According to BEEF-vdW on rev-vdW-DF2 geometries, an ordered monolayer of the thiol C6H6S (R-SH → RS* + ½ H2, R = phenyl) on bare Ni(111) (3.21 molecules per nm², 1 per cell) (remark: not checked against measurements; a ring has leant over, and binds through its carbons) has a ΔE_rxn per molecule (vs uncoated surface + gas, negative if favourable) of -0.98 eV.
According to r2SCAN on rescaled PBEsol geometries, a substrate-free layer, 1.19 nm thick, parallel to the (0001) plane of cobalt (Co) (space group #194) (6 atomic layers, with 9.6 O atoms/nm² adsorbed in an ordered layer on the top face, 300 K, current along [1-100]) (remark: not checked against measurements) has a conductance per unit width in the ballistic limit of 12.3 G₀/nm, a ballistic conductance normalised to cross-sectional area of 0.795 ×10¹⁵ S/m², a per-area ballistic conductance ratio (G/A)/(G/A)_bulk of 0.773, a conductivity ratio σ/σ_bulk assuming equal, constant relaxation times of 0.666 and a relative contribution of the majority spin channel to the total ballistic conductance of 48 %.